DFT results

| formula | system | theory | remark | result |
|---|---|---|---|---|
| pristine Cu(111) | Co atom (in C5H5Co; bonded to 5 C, and to 3 Cu of the surface) of the adsorbed product of the step Co(C5H5)(CO)* → Co(C5H5)* + CO* (earlier: CoCp(CO)2 dissociates at its bond to CO), adsorption density 1.14 nm⁻² | RPBE ΔSCF on r²SCAN+rVV10 geometries | not checked against measurements; may be in another magnetic state; the product may have lower forms; less sure for a transition metal in a compound | core-level Co 2p3/2 binding-energy shift (relative to Co bonded to 7 C in gaseous CoCp(CO)2, after adding the adsorbate-free surface's work function) -3.99 eV |
| clean CoSi2(111) with the surface stacking sequence Si/Co/Si | surface Co atom (bonded to 7 Si, and to Si of the adsorbate; 0.5 Å below the adsorbate-free surface's top heavy atom) beside intact adsorbed SiH3, adsorption density 0.91 nm⁻² | RPBE ΔSCF on r²SCAN+rVV10 geometries | its lab check passed, but had no case like this | binding energy offset of the cobalt 2p3/2 photoemission peak from the substrate's own peak 0.16 eV |
| pristine Rh(111) | Co atom (in C5H5Co; bonded to 5 C, and to 3 Rh of the surface) of the adsorbed product of the step Co(C5H5)(CO)* → Co(C5H5)* + CO* (earlier: CoCp(CO)2 dissociates at its bond to CO), adsorption density 1.01 nm⁻² | r²SCAN ΔSCF on r²SCAN+rVV10 geometries | not checked against measurements; may be in another magnetic state; the product may have lower forms; less sure for a transition metal in a compound | core-level Co 2p3/2 binding-energy shift (relative to Co bonded to 7 C in gaseous CoCp(CO)2, after adding the adsorbate-free surface's work function) -3.04 eV; initial-state part of the Co 2p3/2 shift (relative to Co bonded to 7 C in gaseous CoCp(CO)2, after adding the adsorbate-free surface's work function) 0.35 eV; final-state (screening) part of the Co 2p3/2 shift (relative to Co bonded to 7 C in gaseous CoCp(CO)2, after adding the adsorbate-free surface's work function) -3.39 eV |